Computed values

According to HSE, Cd2MgHg3Zn2S8 [C2] (remark: doubtful: it includes the strain energy of another functional's geometry) has a ΔE_mix vs. C2 CdHg2ZnS4 and C2 CdMg2ZnS4 of -0.156 meV per atom.
At the AM05 level, CdMgHgZnS4 [C2] (remark: doubtful: it includes the strain energy of another functional's geometry) shows a ΔE_mix vs. C2 CdHg2ZnS4 and C2 CdMg2ZnS4 of -0.974 meV per atom.